Computed values

Within r2SCAN+rVV10, CaMo₆Te₆ (P6̄) is found to have an unscreened Drude plasma frequency ħω_p of 1.66 eV, a minimum Drude plasma frequency over polarization directions of 0.35 eV, an energy of the lowest plasmon mode of 0.64 eV, a threshold photon energy ħω_ib for interband absorption of 1.08 eV, a spectral width of the transmission window above the plasmon of 0.44 eV and a solar-weighted absorptance of an optically thick sample of 57 %.

Within r2SCAN, Au2InBi (R-3m) is found to have an unscreened Drude plasma frequency ħω_p of 8.63 eV, a minimum Drude plasma frequency over polarization directions of 8.31 eV, an energy of the lowest plasmon mode of 9.83 eV, a localised surface plasmon Q factor (−ε1/ε2) for 633 nm light of 1.5, a solar-weighted absorptance of an optically thick sample of 17 % and a light transmittance τv of a 10 nm layer of 21 %.